Q: What does DFT (r2SCAN) give for a regular Si-Si bond with added H near the interface of SiO2 on relaxed Si0.25Ge0.75(001) (0.7 Å into the Si0.25Ge0.75 from interface 2) (remark: one site in one model; a metastable level in HSE06; the passivant doesn't stay bonded at the defect; the defect moves or rebonds away from this site; its rebonding leaves an atom further out short of a bond; the same calculation in HSE06 missed its lab check)?
A: The thermodynamic charge-state transition energy (0/-1) from the valence band top of Si0.25Ge0.75 is 0.18 eV.